## trirutile MgBi₂O₆, substitutional Au impurity at the Mg site, 1 of 4 replaced
rVV10 results
remark: doubtful: it includes the strain energy of another functional's geometry
substitutional energy: 6.15 eV